formula  space group  method  enthalpy of formation [eV per atom]
CaMg4Sn2  R-3m  DFT (r2SCAN)  -0.3